DFT results

Calculations on FeCo2Al3 (P4/mmm, tetragonal) with r²SCAN yield a V/N of 12 Å³ per atom.

Calculations on Th4Ge3N2 (C2/m, monoclinic) with r²SCAN yield a V/N of 24 Å³ per atom.

Calculations on MnFe2Pd6 (C2/m, monoclinic) with r²SCAN yield a V/N of 14 Å³ per atom.

With r²SCAN, we obtain for MnPd7Sb2As2 (I4/mmm, tetragonal) a V/N of 19 Å³ per atom.